1. Bi2Pd3S2 (#199), S_{Pd} (q = 0), supercell of 28 atoms: r2SCAN+SOC DOS near EF (about ±0.4 eV) 0.333 states/eV per atom
2. Zn5Mg2O7 (#44): HSE06 calculated widest gap in the density of states around EF 2.854 eV, calculated HOMO-LUMO gap 2.854 eV